Calculations on a bilayer of HfSSe (Se-Hf-S from the bottom) on HfSe$_{2}$ in AbC BaC stacking (anion positions in capital letters, lowest plane first, strained to remove the lattice mismatch) with HSE06-D3(BJ) on r²SCAN+rVV10 geometries (remark: not checked against measurements) yield an electrostatic potential offset between vacuum plateaus (top minus bottom) of 5.1 mV.

Calculations on WO$_{2}$(OH)-OWO$_{2}$OH + NH$_{2}$OH(aq) (W–O cleavage, attack via the etchant's O, WO$_{3}$ cluster model) (microsolvated by 3 extra waters, 1 mol/L etchant, metal binds the entering ligand first) with r²SCAN-D4/SMD//B3LYP-D4 (remark: this method missed its lab check; the change with temperature is unreliable; the metal has fewer neighbors than in many solids, so may react far more easily than its film; the metal may hold too few waters; ωB97M-V's barriers on metals are below measured ones; forms with a further bridge, which can be much lower, were left out) yield a lg(k/s⁻¹) per bond from Eyring theory at 80 °C and c(etchant) = 1 mol/L of 6.9.

With r²SCAN with a full core hole, we obtain for an O atom (neighbours Ga at 1.87 Å (which has 4 O), Zn at 1.90 Å (4 O), Zn at 2.03 Å (4 O); 3.64 Å from the defect) at an O vacancy (charge 0; the missing O was bonded to 1 Ga and 2 Zn; nearest metals Zn at 1.3 Å, Ga at 1.6 Å, Zn at 2.2 Å, Zn at 3.4 Å and Ga at 3.4 Å) in amorphous Ga-Zn-O with Ga:Zn = 1:2 (1 eV broadening, energies calibrated against the measured ZnO peak) (remark: not checked against measurements; a learned potential made the glass) an O K-edge absorption intensity at the top of peak 1 of 3 (as a cross section) of 1.09 Mb, a maximum cross-section σ$_{max}$ of O K-edge absorption peak 2 of 3 of 0.91 Mb and an O K-edge XAS peak height (absolute cross section, 3rd of 3 peaks) of 0.44 Mb.

Calculations on lanthanum incorporated on the zirconium sublattice paired with interstitial hydrogen in baddeleyite (ZrO$_{2}$) (charge -1, spin 1/2, about C1 symmetry, nucleus: Zr with 7 O at 2.06 to 2.28 Å, 3.58 Å from the atom with the most spin) with PBEsol on HSE06 geometries (remark: this charge is never the stable one) yield a net unpaired spin inside the atomic Voronoi polyhedron of 0.020 electrons.

With RPBE//rev-vdW-DF2, we obtain for N$_{2}$H$_{4}$* dissociation to 2 NH$_{2}$* on the Ru(0001) surface covered with 5.9 C$_{2}$H$_{5}$ per nm² (supercell area of 1.02 nm²) an activation energy of the reverse reaction from the separately adsorbed products of 1.59 eV and a transition-state energy relative to that on the clean surface, both referenced to the gas phase of 1.50 eV.

Calculations on the reaction Al(Me-amd)Cl* → Al(Me-amd)* + Cl* on Al-terminated Ni2Al3(10-11) (Me-amd: N,N'-dimethylacetamidinate) with RPBE//rev-vdW-DF2 (remark: this method puts whole depositions too far uphill) yield a ΔE of reaction with adsorbates at infinite separation of 0.42 eV.

Calculations on carbon incorporated on the phosphorus sublattice paired with phosphorus on the indium site in indium phosphide InP (charge +1, atom: P with 1 C at 1.78 Å and 3 P at 2.30 Å, part of the defect) with HSE06 ΔSCF on r²SCAN geometries (remark: such values missed their lab check, which had only other elements; one k-point can split like atoms by about 0.3 eV) yield a P 2p core-electron binding energy shift (ΔCEBE) relative to the pristine lattice of 3.48 eV.

With HSE06 ΔSCF on r²SCAN geometries, we obtain for nitrogen incorporated on the oxygen sublattice paired with nitrogen incorporated on the oxygen sublattice in ZrSiO$_{4}$ (space group I4$_{1}$/amd) (charge 0, atom: Zr with 2 N at 2.07 to 2.24 Å and 6 O at 2.10 to 2.41 Å, 2.1 Å from the defect) (remark: such values missed their lab check, which had only other elements) a Zr 3d core-electron binding energy shift (ΔCEBE) relative to the pristine lattice of -1.14 eV.

With DFT-HSE06, we obtain for lithium incorporated on the magnesium sublattice paired with a magnesium monovacancy in magnesium oxide MgO (charge -1, S = 1, approximately C2v symmetry) a net spin magnetization summed over all Li sites of -0.01 electrons, a net spin magnetization summed over all Mg sites of -0.01 electrons and a net spin magnetization summed over all O sites of 2.02 electrons.

Calculations on F interstitial in 1:2:1 (In:Ga:Zn) amorphous In-Ga-Zn oxide (site where it relaxes to a fluoride ion in the -1 charge state, d(F–Ga) = 2.03 Å, d(F–In) = 2.32, 2.58 Å, E$_{F}$ = E$_{C}$, μ_F = ½E(F$_{2}$)) with HISS (remark: a learned potential made the glass; not checked against measurements; one site in one model) yield a charged-state formation energy (q = -1) of -3.82 eV.

Calculations on the tantalum nitride TaN (space group P$\bar{6}$2m) (ε-phase, shear on the (01$\bar{1}$0) plane in the [0001] direction, all other stresses relaxed) with RPBE (remark: past the first instability in r2SCAN) yield a shear stress (true) at 21% applied shear strain of 27.1 GPa, a shear stress (true) at 24.5% applied shear strain of 27.7 GPa, a shear stress (true) at 28% applied shear strain of 27.2 GPa and a shear stress (true) at 31.5% applied shear strain of 25.5 GPa.

Calculations on an O atom (bonded to 3 In; to 4 In without the defect; 3.40 Å from the defect) at an O vacancy (charge 0; the missing O was bonded to 3 In; nearest metals In at 1.8 Å, In at 2.0 Å, In at 2.6 Å, In at 3.5 Å and In at 3.8 Å) in In$_{2}$O$_{3}$ with an amorphous structure with DFT-r2SCAN (remark: such values missed their lab check; a learned potential made the glass; the structure isn't a minimum in HSE06) yield a nuclear quadrupole coupling constant C_Q of ¹⁷O of 3.50 MHz and an EFG asymmetry parameter η of 0.75.